DFT results

B2C2Ca [I4/mcm] (temperature: 300, grain: 50) was studied in Boltzmann equation in PET-MAD, on a structure that the potential relaxed and DFT didn't, where its mean lattice thermal conductivity in grains of 50 nm at 300 K by the Boltzmann equation in a learned potential equals 18.31 W/(m K). Within r2SCAN+U, VWO5 [Pmn21] is found to have a density of 5.77 g/cm³ and an energy above competing phases of 56 meV/atom. yttrium nickel oxide (Y2Ni2O7) [Fd-3m] was studied in DD-r2SCANH with spin-orbit coupling, where its computed band gap equals 1.56 eV. potassium strontium thorium fluoride (K3Sr5ThF17) [Pm] was studied in r2SCAN meta-GGA, where its net moment equals 0.00 μB per atom. Within HSE06 hybrid DFT, Ac2O3 [Cmcm] is found to have a computed band gap of 4.72 eV. The (110) surface plane of magnesium iridium hydride (MgIrH2) [P4/mmm] was studied in DFT (PBEsol) (remark: perhaps lowered by a distortion), where its surface energy equals 1.18 J/m². Within r2SCAN+U, CrFe2LiO8V2 [P4_32_12] is found to have a computed band gap of 1.05 eV. Within r2SCAN meta-GGA, ZnO [P63mc] is found to have a shear modulus of 42 GPa and a Young's modulus of 114 GPa. As measured, ZnO (hexagonal, P63mc) has a Young's modulus of 122 GPa (293 K, polycrystal average from single-crystal data). As measured, ZnO (zincite, P63mc) has a shear modulus of 44.2 GPa (polycrystal, 298 K, 99% dense, ultrasonic interferometry). Within HSE06 hybrid DFT, AlBeO6ScTi [Pna2_1] is found to have a computed least direct gap of 5.29 eV. Within r2SCAN with the gap of VASP's r2SCAN, with independent particles, ordered YInTe1.5Se0.5 [R3m] (gap: own, wavelength: 365, period: 100, width: 30, height: 150) is found to have a film's refractive index n at 365 nm of 3.70 and a film's extinction coefficient k at 365 nm of 2.22. Within r2SCAN meta-GGA, the (101) surface plane of calcium lanthanum rhodium oxide (CaLa3Rh4O14) [Pmma] is found to have a surface energy of 1.04 J/m². Within r2SCAN meta-GGA, the (111) surface of LiCdSb [F-43m] (remark: may be polar) is found to have a surface energy of 0.44 J/m².